{"compound": "SrAgSb", "space_group": "P63/mmc", "system": "temperature: 600, bands: hse06, carriers: electrons, doping: 19", "method": "AMSET without the carriers' screening of phonons (r2SCAN's bands fitted to HSE06's, with spin-orbit coupling)", "electron mobility at 600 K (AMSET) [cm²/Vs]": 48, "AMSET electron mobility along the second-best axis at 600 K [cm²/Vs]": 67, "relative contribution of polar optical phonons to electron scattering in the pure crystal at 600 K [%]": 93, "Fröhlich scattering rate for electrons in the pristine material at 600 K [per ps]": 113.0, "electron drift mobility μ computed using AMSET at a carrier density of 10¹⁹ cm⁻³ and 600 K [cm²/Vs]": 45, "electrical conductivity at an electron concentration of 10¹⁹ cm⁻³ and 600 K (AMSET) [S/cm]": 74}
{"compound": "sulvanite copper niobium sulfide", "space_group": "P-43m", "system": "temperature: 600, bands: hse06, carriers: electrons, doping: 21", "method": "AMSET (r2SCAN's bands fitted to HSE06's, with spin-orbit coupling)", "electron mobility at 600 K (AMSET) [cm²/Vs]": 45, "AMSET electron mobility along the second-best axis at 600 K [cm²/Vs]": 45, "relative contribution of polar optical phonons to electron scattering in the pure crystal at 600 K [%]": 68, "Fröhlich scattering rate for electrons in the pristine material at 600 K [per ps]": 20.8, "electron mobility calculated with AMSET at 600 K for a carrier concentration of 10²¹ cm⁻³ [cm²/Vs]": 16, "electrical conductivity from AMSET at an electron concentration of 10²¹ cm⁻³ and 600 K [S/cm]": 2544}
{"compound": "barium aluminum niobate (Ba2AlNbO6)", "space_group": "Fm-3m", "system": "temperature: 600, bands: hse06, carriers: electrons, doping: 21", "method": "AMSET (r2SCAN's bands fitted to HSE06's, with spin-orbit coupling)", "electron mobility at 600 K (AMSET) [cm²/Vs]": 4, "AMSET electron mobility along the second-best axis at 600 K [cm²/Vs]": 4, "relative contribution of polar optical phonons to electron scattering in the pure crystal at 600 K [%]": 98, "Fröhlich scattering rate for electrons in the pristine material at 600 K [per ps]": 342.0, "electron mobility calculated with AMSET at 600 K for a carrier concentration of 10²¹ cm⁻³ [cm²/Vs]": 14, "electrical conductivity from AMSET at an electron concentration of 10²¹ cm⁻³ and 600 K [S/cm]": 2232}